DFT results

With RPBE, we obtain for the (011) surface of NbSn2 (space group Fddd) an energy of hydrogen adsorption with the revised Perdew–Burke–Ernzerhof (RPBE) functional of -0.18 eV, a DFT-RPBE OH adsorption energy of -0.955 eV and a RPBE-calculated ΔE_ads(H) − ΔE_ads(OH) of 0.78 eV.